CoMn3TaSc (P2_13, cubic) / r2SCAN / αV/3 at room temperature (r2SCAN, full QHA): 10.8 10⁻⁶/K / fraction of the positive contribution to thermal expansion canceled by modes with negative Grüneisen parameters at room temperature (r2SCAN): 0.00 % / r2SCAN-estimated thermal pressure coefficient αK_T at high temperature: 3.45 MPa/K
MnGeO4 (Cmmm) / r2SCAN / αV/3 at room temperature (r2SCAN, full QHA): 5.2 10⁻⁶/K / fraction of the positive contribution to thermal expansion canceled by modes with negative Grüneisen parameters at room temperature (r2SCAN): 1 %
W4ZrY7N16 (P-1, triclinic) / r2SCAN / αV/3 at room temperature (r2SCAN, full QHA): 6.0 10⁻⁶/K / fraction of the positive contribution to thermal expansion canceled by modes with negative Grüneisen parameters at room temperature (r2SCAN): 3 % / r2SCAN thermal pressure coefficient between 300 and 1000 K: 2.76 MPa/K
Dy3Au3Sb4 (I-43d) / r2SCAN / αV/3 at room temperature (r2SCAN, full QHA): 14.7 10⁻⁶/K / fraction of the positive contribution to thermal expansion canceled by modes with negative Grüneisen parameters at room temperature (r2SCAN): 0.00 %